{"formula": "orthorhombic SrGe2", "xc": "TM", "remark": "doubtful: it includes the strain energy of another functional's geometry", "formation energy [eV/atom]": -0.55}
{"formula": "Ca4Al2N", "case": "(110) film, about 8 Å thick (on the ordered crystal's own axes), with Mg for the outermost Ca", "xc": "DFT-r2SCAN", "density of states within about 0.2 eV of the Fermi level [states/eV per atom]": 0.478}